DFT results

InP, In_P center, charge +2, spin 1, about C3v symmetry, nucleus: P with 4 In at 2.52 to 2.57 Å, 4.3 Å from the atom with the most spin, mean of 6 alike / PBEsol on HSE06 geometries (remark: the ground state is unsure; the isotropic part lacks core polarization; in a test radical the isotropic part was over 25% off the all-electron value) / isotropic hfcc a(³¹P): 23.7 MHz / ³¹P anisotropic hyperfine coupling constant b (A∥ = a + 2b): 10.4 MHz
an O vacancy with added F near the interface of Al2SiO5 on GaN(0001), 0.8 Å into the amorphous Al2SiO5 from interface 1, the Ga face, (0001), of GaN against Al2SiO5 / HSE06 (remark: one site in one model; a lower structure may be missing; not checked against measurements) / F binding energy (positive if bound) relative to interstitial F 2.7 Å into amorphous Al2SiO5, Fermi level at the VBM of GaN: 1.96 eV / F binding energy, EF at the center of the GaN band gap, reference interstitial F 2.7 Å into amorphous Al2SiO5, positive when bound: 1.96 eV
zinc substituting for hafnium near the interface of amorphous HfO2 on amorphous InGaZnO4, d = 2.6 Å from interface 2 into a-HfO2, local coordination 6 × O / HSE06 (remark: one site in one model; the glass itself may hold the carrier; includes a wider rearrangement of the stack; involves a charge at which the stack's own anions bond to each other; not converged with the cell's size; this method missed its lab check) / Fermi level above the amorphous InGaZnO4 VBM at which charge states +2 and +1 have equal formation energy: 0.52 eV / depth of the (+2/+1) defect level below the conduction band edge of amorphous InGaZnO4: 2.10 eV / Fermi level above the amorphous HfO2 VBM at which charge states +2 and +1 have equal formation energy: 0.06 eV / depth of the (+2/+1) defect level below the conduction band edge of amorphous HfO2: 5.49 eV
hydroxylated m-HfO2(-111) with terminal and bridging OH coverages of 2.3 and 2.3 nm⁻², Ti atom (bonded to 4 I, and to O of the surface) of intact adsorbed TiI4, 0.76 nm⁻² coverage / r2SCAN on r2SCAN+rVV10 geometries (remark: a bond of the surface opens) / Bader charge on Ti in the ground state: 1.86 e
the transition state in the aqueous oxidation of the Ge-Ge bond of GeH3-GeH3 (a cluster model of germanium) by H2SO5, 3 further explicit waters, etchant at 1 mol/L, its parts already together, one-step oxidation; at this point: 2 Ge-O bonds form, Ge-Ge breaks, O-O breaks and 2 H transfers / B3LYP-D4/C-PCM / internuclear distance of the scissile Ge–Ge bond to the leaving group: 2.602 Å / magnitude of the imaginary frequency ν‡: 533 1/cm / internuclear distance of the nascent Ge–O bond: 2.410 Å / bond angle between the attacking and departing groups: 60 deg
amorphous In-Ga-Zn-O (In:Ga:Zn = 2:3:1), mean spectrum of 8 random O atoms, melt-quench model no. 5, without defects, 1 eV smearing, energy calibration from the experimental ZnO peak position / r2SCAN with a full core hole (remark: such values missed their lab check; a learned potential made the glass) / X-ray absorption onset E_onset at the O K edge (0.25 Mb criterion): 531.93 eV / absorption-weighted mean photon energy ⟨E⟩ at the O K edge from 528 to 548 eV: 538.61 eV / E_peak (O K-edge XAS, peak 1 of 2): 534.4 eV / position of the 2nd of 2 oxygen K-edge absorption peaks: 537.1 eV
regular O atom near the interface of SiO2 on Si0.75Ge0.25(001) strained to Si, 0.5 Å into the amorphous SiO2 from interface 2, total charge +1, reaction: H in a bond of the channel → H on the interface's O / HSE06 + transition-state theory with a kT/h prefactor (remark: one path at one site in one model; an end point may not be fully relaxed; more than one step, with one saddle converged; the reactants have a lower arrangement; not checked against measurements) / lg(kf/s⁻¹), ZPE-corrected, at 125 °C: -2.1 / lg(kf/s⁻¹), ZPE-corrected, at 400 °C: 4.3
a regular As-As bond with added H and OH near the interface of Al2O3 on As-terminated In0.5Ga0.5As(001), 1.2 Å into the In0.5Ga0.5As from interface 1, the upper As-terminated (001) face of In0.5Ga0.5As against Al2O3 / HSE06 (remark: one site in one model; this method missed its lab check) / isotropic hyperfine coupling constant A_iso of the 75As nucleus with the most spin density, charge state -1: 247.4 MHz